ZrTiSn2Te8 (P2/m) (-0.8% biaxial strain in the (100) plane) was studied in LDA, where its density of states within about 0.4 eV of the Fermi level equals 0.577 states/eV per atom, its energy relative to the unstrained cell equals 0.752 meV/atom and its mean in-plane stress, positive in tension equals -0.508 GPa.
Zr3Al3C5 (P63/mmc) was studied in LDA, where its density of states within about 0.4 eV of the Fermi level equals 0.095 states/eV per atom.
Pd2SeS3 (Pc) (+1.6% biaxial strain in the (001) plane) was studied in TPSS, where its density of states within about 0.4 eV of the Fermi level equals 0.158 states/eV per atom.
Within PBEsol, Hf4Ta2CN5 (P-3m1) is found to have a density of states within about 0.4 eV of the Fermi level of 0.236 states/eV per atom.
Within PBE, Ti5SnC6 (C2/m) (on the lattice of Ti5SnN6) is found to have a density of states within about 0.4 eV of the Fermi level of 0.203 states/eV per atom.
Pt4S3Se3Te2 (Pm) (+4.5% uniaxial strain along [100], other dimensions held) was studied in vdW-DF-C09 (remark: doubtful), where its density of states within about 0.4 eV of the Fermi level equals 0.252 states/eV per atom.
Within PBEsol, Ta2Mo2Co11Ni (Amm2) (-1.5% biaxial strain in the (001) plane) is found to have a density of states within about 0.4 eV of the Fermi level of 0.889 states/eV per atom, a spin polarisation near the Fermi level of -5.51 %, a largest spin moment on one atom of 0.267 μB and a mean in-plane stress, positive in tension of -8.123 GPa.
Within LDA, Li3Co2NiO6 (C2/m) is found to have a density of states within about 0.4 eV of the Fermi level of 0.462 states/eV per atom, a spin polarisation near the Fermi level of 34.90 % and a largest spin moment on one atom of 0.814 μB.
HfTi3N4 (C2/m) (-1.2% biaxial strain in the (100) plane) was studied in PBE, where its density of states within about 0.4 eV of the Fermi level equals 0.403 states/eV per atom, its energy relative to the unstrained cell equals 4.911 meV/atom and its mean in-plane stress, positive in tension equals -6.496 GPa.
Within r²SCAN, Hf3Ti4N7 (C2/m) is found to have a density of states within about 0.4 eV of the Fermi level of 0.401 states/eV per atom.
Within PBE+D3(BJ), Sn4Se5Te3 (Cm) is found to have a density of states within about 0.4 eV of the Fermi level of 0.296 states/eV per atom.
Within PBE+D3(BJ), NbMo3S3Se2Te3 (Pm) (+0.75% uniaxial strain along [100]) (remark: doubtful) is found to have a density of states within about 0.4 eV of the Fermi level of 0.292 states/eV per atom.
Ta2W2Se7Te (P1) (+2.4% uniaxial strain along [001]) was studied in r2SCAN+D3(BJ) (remark: doubtful), where its density of states within about 0.4 eV of the Fermi level equals 0.452 states/eV per atom.
SrHfRu2Ge2 (Pmn21) (+2% uniaxial strain along [010]) was studied in PBEsol, where its density of states within about 0.4 eV of the Fermi level equals 0.606 states/eV per atom.
W3NbS4Te4 (Pm) (+1.2% biaxial strain in the (010) plane) was studied in r2SCAN+rVV10, where its density of states within about 0.4 eV of the Fermi level equals 0.323 states/eV per atom.
Ru2Pd5Ge2Si2 (P3m1) was studied in LDA, where its density of states within about 0.4 eV of the Fermi level equals 0.500 states/eV per atom.
Ge3Si5C4 (Pm) (at 15 GPa) was studied in MS2, where its density of states within about 0.4 eV of the Fermi level equals 0.158 states/eV per atom.
Within r²SCAN, Hf4Ni3P8 (P-4m2) is found to have a density of states within about 0.4 eV of the Fermi level of 0.362 states/eV per atom.
Within PBEsol, TaTi2C3 (P-6m2) is found to have a density of states within about 0.4 eV of the Fermi level of 0.267 states/eV per atom.
LiVO2 (I41/amd) (+2.4% uniaxial strain along [110], other dimensions held) was studied in PBE, where its density of states within about 0.4 eV of the Fermi level equals 0.536 states/eV per atom, its largest spin moment on one atom equals 1.542 μB, its energy relative to the unstrained cell equals 3.164 meV/atom and its uniaxial stress, positive in tension equals 4.913 GPa.
W3HfS8 (P-6m2) (-3% biaxial strain in the (0001) plane) was studied in r2SCAN+rVV10, where its density of states within about 0.4 eV of the Fermi level equals 0.101 states/eV per atom.
Within PBE, C14 HfAl2 (P63/mmc) (+1.6% biaxial strain in the (0001) plane, other dimensions held) is found to have a density of states within about 0.4 eV of the Fermi level of 0.387 states/eV per atom, an energy relative to the unstrained cell of 7.808 meV/atom and a mean in-plane stress, positive in tension of 4.448 GPa.
molybdenum trisulfide (Imma) was studied in vdW-DF-C09, where its density of states within about 0.4 eV of the Fermi level equals 0.621 states/eV per atom.
BaSr2Nb3O9 (P4/mmm) (-2.25% biaxial strain in the (001) plane) was studied in PBE (remark: doubtful), where its density of states within about 0.4 eV of the Fermi level equals 0.229 states/eV per atom.